At the GGA-PBEsol level, orthorhombic Ta2O5 (Cmmm) (remark: doubtful: it includes the strain energy of another functional's geometry) shows an energy relative to the I4/mmm structure of -149.7 meV/atom.